Ti6InBi [Pm-3], neutral Bi vacancy, 32-atom cell / DFT-PBEsol / average DOS within approximately ±0.4 eV of the Fermi level: 1.544 states/eV per atom
Hf5Ru6Sn [Immm, no. 71], neutral B_i, 24-atom cell / BEEF-vdW / average DOS within approximately ±0.4 eV of the Fermi level: 0.343 states/eV per atom
NbWS3Se [P3m1], Sb substituting for S (site 2 of 6), 1 in 24 / BEEF-vdW (remark: doubtful: the cells may differ in a second way, such as a distortion that only some of them made, so their differences needn't come from the stated change) / average DOS within approximately ±0.4 eV of the Fermi level: 0.469 states/eV per atom
ScHfZr6 [P-6m2, no. 187], neutral V_Zr (site 2 of 2), 24-atom cell / DFT-r2SCAN / average DOS within approximately ±0.4 eV of the Fermi level: 1.009 states/eV per atom
Hf2NbC3 [P-3m1, no. 164], Sc_Nb, 1 in 4 / DFT-r2SCAN / average DOS within approximately ±0.4 eV of the Fermi level: 0.183 states/eV per atom
BaZn2Sb2 [I4/mmm, no. 139] / r²SCAN+SOC / average DOS within approximately ±0.4 eV of the Fermi level: 0.122 states/eV per atom
Sr2Cu3S5 [Immm, no. 71] / v2-sregTM / average DOS within approximately ±0.4 eV of the Fermi level: 0.397 states/eV per atom
K2ZrTaO6 [Fm-3m, no. 225], neutral V_Zr, 40-atom cell / DFT-PBEsol / average DOS within approximately ±0.4 eV of the Fermi level: 0.770 states/eV per atom
Zr2NiAu3Al2 [P3m1, no. 156], neutral C_i, 32-atom cell / DFT (LDA) / average DOS within approximately ±0.4 eV of the Fermi level: 0.425 states/eV per atom
Ti4TaNb3Ru8 [R-3m, no. 166] / DFT-PBEsol / average DOS within approximately ±0.4 eV of the Fermi level: 1.122 states/eV per atom / Hill shear modulus: 72.11 GPa / isotropic Young's modulus in the Voigt–Reuss–Hill (VRH) scheme: 197.1 GPa / single-crystal elastic constant C11: 353.0 GPa / single-crystal elastic constant C12: 199.5 GPa / single-crystal elastic constant C13: 188.3 GPa
Ru5Co7 [P3m1, no. 156] / rVV10 / average DOS within approximately ±0.4 eV of the Fermi level: 1.172 states/eV per atom / electron spin polarization in an energy window around E_F: -17.82 % / largest local spin magnetic moment μ_spin: 1.644 Bohr magnetons
BaCaZn [P4/nmm], Ag substituting for Zn, 1 in 8 / DFT-r2SCAN / average DOS within approximately ±0.4 eV of the Fermi level: 0.903 states/eV per atom
TiMo2Ge6 [C222, no. 21], neutral V_Mo, 36-atom cell / optB88-vdW / average DOS within approximately ±0.4 eV of the Fermi level: 0.423 states/eV per atom
PtPdAgGa [P4mm], neutral Ga vacancy, 32-atom cell / MS-PBEl / average DOS within approximately ±0.4 eV of the Fermi level: 0.278 states/eV per atom
Ba3Pd4Zn4 [I-43m, no. 217] / DFT-PBEsol / average DOS within approximately ±0.4 eV of the Fermi level: 0.559 states/eV per atom / Hill shear modulus: 23.25 GPa / isotropic Young's modulus in the Voigt–Reuss–Hill (VRH) scheme: 62.48 GPa / single-crystal elastic constant C11: 99.37 GPa / single-crystal elastic constant C12: 50.11 GPa / single-crystal elastic constant C44: 22.38 GPa
Hf4NiSi [P4/mcc, no. 124], neutral Si_Ni, 24-atom cell / DFT (LDA) / average DOS within approximately ±0.4 eV of the Fermi level: 0.888 states/eV per atom